First-principles data

At the PBEsol level, the zinc silicide Zn4Si (Cmmm, no. 65) shows a wavenumber of the lowest-lying optical phonon at the Brillouin zone centre (negative if imaginary) of 78.52 cm-1.
According to r2SCAN, CuAg intermetallic (Fd-3m, no. 227) has a volume of 15 Å^3/atom.
According to LDA, PtCo3Al4 intermetallic (P4/mmm, no. 123) has a volume of 12 Å^3/atom.
At the HSE06 level, ZnRh2NiC (P4/mmm) shows a density of states N(E) averaged over approximately EF ± 0.2 eV of 0.084 states/eV per atom, an isotropic shear modulus μ (Hill approximation) of 103.0 GPa, a Young's modulus E in the Hill approximation of 269.6 GPa, an elastic modulus C11 of 435.8 GPa, an elastic modulus C12 of 163.1 GPa and an elastic modulus C13 of 137.5 GPa.
According to PBEsol+DMFT, B2 CoFe (Pm-3m) (+1.2% biaxial strain in the (110) plane) has a largest screened d-shell local moment in the paramagnetic phase of 2.429 Bohr magnetons and a largest instantaneous d-shell magnetic moment of 2.690 Bohr magnetons.
According to BLYP, SeTe5Zn6 (Cm, no. 8) has a me* of 0.09 m₀.
At the PBEsol+D3 level, Cs2BaSrCl6 (P4/m) shows a highest Γ-point phonon frequency of the simulation cell of 238.0 cm-1.
At the r2SCAN level, Pd4Au intermetallic (Immm, no. 71) (+1.5% biaxial strain in the (010) plane, other dimensions held) shows an average nearest-neighbor distance ⟨dNN⟩ of 2.795 angstrom, a minimum first-shell distance around Pd of 2.786 angstrom and a maximum first-shell bond length around palladium of 2.929 angstrom.
According to PET-MAD-S 1.6+D3(BJ) (machine-learned potential), Cu2TeI6 (R-3) has a volume of 34 Å^3/atom.
At the vdW-DF3-opt2 level, Hf2S5TeW (P3m1, no. 156) shows a heat of formation of -1.1 eV/atom.
According to B3PW91, the potassium magnesium tin telluride K2MgSnTe4 (I-42m, no. 121) has a theoretical energy gap of 2.1 eV.
According to PET-OMat-S (machine-learned potential), ordered Mg0.5Zn0.5Se (P-4m2, no. 115) (+1.5% biaxial strain in the (001) plane) has an E_strained − E_unstrained of 2.066 meV per atom and a half-trace of the in-plane stress tensor (compression negative) of 0.857 GPa.